First-principles data

With AM05, we obtain for TaTi3Si3Ge (Pmm2) (+2.4% biaxial strain in the (001) plane, other dimensions held) a density of states within about 0.2 eV of the Fermi level of 0.630 states/eV per atom.
With SevenNet-l3i5 (machine-learned potential), we obtain for perovskite-type Mn4C (biaxial ε∥ = -3%, (111) plane) an energy relative to the unstrained cell of 9.644 meV/atom and a mean in-plane stress, positive in tension of -5.463 GPa.
With DFT-PBEsol, we obtain for hexagonal Pt4MgPb (No. 187) (at 10 GPa) a volume of 16 Å³ per atom.
Calculations on an atomically thin sheet of InScSTe2 (ε_biax = +2% in plane) with DFT-PBEsol yield an energy relative to the unstrained cell of 6.744 meV/atom and a mean in-plane stress, positive in tension of 2.011 N/m.
With DFT-PBEsol, we obtain for orthorhombic BaPbZr2O6 (No. 25) (biaxial ε∥ = +1.5%, (100) plane) an energy relative to the unstrained cell of 5.120 meV/atom and a mean in-plane stress, positive in tension of 3.758 GPa.
Calculations on orthorhombic Li2AgBi (No. 63) with DFT-r2SCAN (remark: doubtful) yield a hole mass (harmonic mean over directions) of 0.197 m_e.
Calculations on tetragonal InGeSbTe4 (No. 119) with DFT-PBE yield a calculated band gap of 0.0 eV.
With DFT-PBEsol, we obtain for orthorhombic Zn5S3SeTe (No. 21) a mean electron effective mass of 0.13 electron masses.